DFT results

1. OH-terminated α-cristobalite SiO2(101) with 4.9 single Si-OH groups per nm², band of the Si-O stretch of O bonded to Hf and Si (mixed with the Hf-O stretch of O bonded to Hf and Si; one mode per cell) at the reacting site before the step Hf-O-H* + HfCl4 → Hf-O-HfCl3* + HCl (earlier: HfCl4 binds at O-H and loses Cl as HCl, then H2O replaces the grafted group's Cl with OH, releasing HCl (three times)), 1.6 nm² cell: DFT-PBEsol (remark: not checked against measurements) IR intensity per cell with the field normal to the surface 250 km/mol